r2SCAN+D3(BJ)-ATM gives Mg₃ZnTe₄ in P-43m (+4.5% biaxial strain in the (111) plane) a total (electronic + ionic) dielectric constant of 8.7.
PBEsol predicts that BeCd₃S₄ in I-42m has a total (electronic + ionic) dielectric constant of 9.6.
r2SCAN+D3(BJ)-ATM predicts that LiSbF₆ in Fm-3m has a total (electronic + ionic) dielectric constant of 4.6.
PBEsol predicts that Ca₆S₅Se in C2/m (-2% uniaxial strain along [100]) has a total (electronic + ionic) dielectric constant of 11.7.
PBEsol predicts that MgCd2ZnS4 in Pm has a total (electronic + ionic) dielectric constant of 8.7.
PBEsol gives Cs₂PoBrCl₅ in I4mm a total (electronic + ionic) dielectric constant of 8.2.
r2SCAN gives Al₂PSb in Pmc2₁ (+1.2% uniaxial strain along [001]) (remark: doubtful) a total (electronic + ionic) dielectric constant of 10.9.
PBEsol gives Ga3SnCN3 in Pm (remark: doubtful) a total (electronic + ionic) dielectric constant of 12.2.
PBEsol gives RbSrCaO6I in R3 (at 2.5 GPa) a total (electronic + ionic) dielectric constant of 9.1.
r2SCAN gives Bi₆WO₁₂ in R-3 a total (electronic + ionic) dielectric constant of 51.0.
PBEsol gives Mg₃Al₂Se₆ in R3 a total (electronic + ionic) dielectric constant of 8.1.
PBEsol gives Y₂BiSbSe₆ in Pm (on the lattice of Y2BiSbS6) (remark: doubtful) a total (electronic + ionic) dielectric constant of 32.0.
PBEsol gives B3 MgTe (+1.6% biaxial strain in the (001) plane) a total (electronic + ionic) dielectric constant of 8.0. As measured, unstrained MgTe (β, wurtzite, P63mc) has a static permittivity of 6.1.
PBEsol gives SrCa₂PbTeSe₃ in Pm a total (electronic + ionic) dielectric constant of 20.7.
r2SCAN+D3(BJ)-ATM predicts that Zn2HfSnO6 in R3 has a total (electronic + ionic) dielectric constant of 16.3.
r2SCAN predicts that Na2HOCl in P21/m has a total (electronic + ionic) dielectric constant of 6.2.